Computed values

[r²SCAN] substitutional Cl at the O site in a-InGaZnO with In:Ga:Zn = 1:3:2, charge +1, as a chloride ion, with Cl bonded to Zn at 2.28 Å, In at 2.90 Å (remark: a learned potential made the glass): highest local vibrational mode frequency of the defect (harmonic, frozen host) = 278 cm-1, Bader charge q_Bader of that Cl = -0.67 e
[r²SCAN] interstitial O in non-crystalline Ga-Zn oxide of metal ratio Ga:Zn = 1:5, charge -2, as an oxide ion, with O bonded to Ga at 1.94 Å, Zn at 1.94 Å, Zn at 1.96 Å, Zn at 2.27 Å (remark: a learned potential made the glass): highest local vibrational mode frequency of the defect (harmonic, frozen host) = 543 cm-1, Bader charge q_Bader of that O = -1.32 e